Pb-substituted polar orthorhombic HfO$_2$ with Pb on 6.25% of cation sites and 3.12% of the O sites vacant to compensate it, stress-free, one quasi-random Hf30Pb2O62 cell, uniform polarization reversal with oxygen crossing the cation planes, through Pbcm
functional: r2SCAN+rVV10
remark: this method missed its lab check; real films switch at far lower fields
E$_c$,int from the path's maximum slope, forward direction: 17.0 MV/cm
intrinsic coercive field from max. dE/dP along the path, backward switching: 17.1 MV/cm

gas-phase dissociative electron attachment e⁻ + CoCp(CO) → Co(CO)⁻ + Cp
functional: r2SCAN-D4//ωB97X-D3(BJ)
remark: not checked against measurements
thermochemical threshold at 0 K: 2.87 eV